| compound | system | functional | remark | activation barrier from the adsorbed reactant [eV] | reverse activation barrier from the separately adsorbed products [eV] |
|---|---|---|---|---|---|
| CH₃CH₂OH* → CH₃CH₂O* + H* on Rh(111) at an hfac precoverage of 1.3 nm⁻² | 1.57 nm² cell, hfac: hexafluoroacetylacetonate | optB88-vdW//rev-vdW-DF2 | the same calculation in rev-vdW-DF2 missed its lab check on clean surfaces' barriers | 1.18 | 1.12 |